Compound	Symmetry	Method	Softest optical mode frequency at q = 0 (negative if unstable) [cm-1]
WCu<sub>2</sub>In intermetallic	No. 123	HSE12s+SOC	93.24
lead zinc tin telluride Pb<sub>3</sub>ZnSn<sub>2</sub>Te<sub>6</sub>	No. 38	r2SCAN	-99.82